Simulation summary

PdPt2Sb2 (R-3m) (+1% uniaxial strain along [11-20]) was studied in DFT-r2SCAN, where its density of states within about 0.2 eV of the Fermi energy equals 0.356 states/eV per atom, its E_strain equals 0.368 meV/atom and its axial stress under uniaxial loading (tensile positive) equals 0.620 GPa.
Within DFT-PBEsol, MnFe (P4/nmm) (remark: doubtful) is found to have a density of states within about 0.2 eV of the Fermi energy of 1.318 states/eV per atom, a spin polarization around the Fermi energy of 48.61 % and a maximum spin magnetic moment on a single atom of 2.131 Bohr magnetons.
Zr5Se4 (I4/m) was studied in DFT-HSE06, where its formation energy from the elements equals -1.28 eV/atom.
NiAl3 (Pmmm) (+1.6% biaxial strain in the (001) plane) was studied in DFT-PBEsol (remark: doubtful), where its E_strain equals 1.714 meV/atom.